Simulation summary

Crystal & Space group & Case & Functional & Result \\
\hline
Cs3SF & Pm-3m & - & MS2 & median energy of the optical transitions 6.786 eV \\
ZnGa2S2TeSe & P1 & - & LAK & median energy of the optical transitions 5.899 eV \\
KAlSe2 & I4/mcm & -1.2% biaxial strain in the (001) plane & HSE06+BSE & median energy of the optical transitions 5.919 eV \\
Xe (xenon) & Fmmm & - & HSE06+D3 & median energy of the optical transitions 11.56 eV; energy relative to the bcc structure 8.31 meV/atom \\